SiH2I2* → SiHI2* + H* step on Si-terminated CoSi2(111) at a PF3 precoverage of 1.8 nm⁻², lateral cell area: 1.12 nm² by rev-vdW-DF2 → TS Si···H distance (bond cleavage) 1.67 angstrom, transition-state imaginary-mode wavenumber with immobile slab atoms, sign dropped 423 cm⁻¹, Bader charge on the adsorbate in the transition state (net) -0.09 e, ZPE correction to the forward barrier -0.09 eV
decomposition of surface-bound SiH4 to surface-bound SiH3 and H on Rh(111) with 11.9 coadsorbed F atoms per nm², lateral cell area: 1.01 nm² by rev-vdW-DF2 → TS Si···H distance (bond cleavage) 2.08 angstrom, transition-state imaginary-mode wavenumber with immobile slab atoms, sign dropped 305 cm⁻¹, Bader charge on the adsorbate in the transition state (net) 0.72 e, ZPE correction to the forward barrier -0.04 eV
reaction SiH3N(CH3)2* → SiH2N(CH3)2* + H* on Si-terminated MnP-type RhSi(011) (axes b < a < c) precovered with 3.8 PF3 per nm², lateral cell area: 1.58 nm² by rev-vdW-DF2 (remark: the layer rearranges into a higher form than its reference, and a lower one may exist) → TS Si···H distance (bond cleavage) 2.06 angstrom, transition-state imaginary-mode wavenumber with immobile slab atoms, sign dropped 301 cm⁻¹, Bader charge on the adsorbate in the transition state (net) 0.15 e, ZPE correction to the forward barrier -0.05 eV